DFT results

## Ba4N2HBr (R-3m), -0.75% biaxial strain in the (0001) plane
PBEsol results
average volume per atom: 25.3 Å^3/atom